crystal & space group & case & method & result \\
\hline
L10 NiPt & P4/mmm & double counting: fixed, kelvin: 600 & r2SCAN+DMFT at 600 K with a fixed double counting & magnetic ions' share of the states at the poorer edge of the gap by DMFT, taken as 0 if there is no gap or a wide band sets it 0.00 % \\
MnAl2O5 & Cmcm, orthorhombic & - & r²SCAN & density 4.02 g/cm³; energy above competing phases 50 meV/atom; cohesive energy 5.85 eV/atom \\